Simulation summary

Formula & Symmetry & Method & Result \\
\hline
orthorhombic AlIn$_2$N$_3$ & Cmc2$_1$, no. 36 & an optimally tuned hybrid (PBE-based, with a spin-orbit correction) & theoretical lowest direct band gap minus fundamental band gap from the optimally tuned hybrid 0.00 eV \\
calcite calcium carbonate & R$\bar{3}$c, no. 167 & an optimally tuned hybrid (PBE-based) & theoretical lowest direct band gap minus fundamental band gap from the optimally tuned hybrid 0.24 eV; tuned fraction of short-range exact exchange 36.3 %; Wannier spread Ω of the orbital used for tuning 1.62 Å² \\
orthorhombic zinc germanium nitride & Pna2$_1$, no. 33 & an optimally tuned hybrid (PBE-based, with a spin-orbit correction) & theoretical lowest direct band gap minus fundamental band gap from the optimally tuned hybrid 0.00 eV \\
Hg3SiS2F6 & P-3m1 & an optimally tuned hybrid (PBE-based, with a spin-orbit correction) & theoretical lowest direct band gap minus fundamental band gap from the optimally tuned hybrid 0.38 eV \\
trigonal Nb$_4$Ba$_5$O$_{15}$ & P$\bar{3}$m1, no. 164 & an optimally tuned hybrid (PBE-based, with a spin-orbit correction) & theoretical lowest direct band gap minus fundamental band gap from the optimally tuned hybrid 0.03 eV \\